DFT results

compound & space group & method & bulk modulus B [GPa] \\
\hline
AsBInN & P-6m2, hexagonal & PBE+D3(BJ) & 65 \\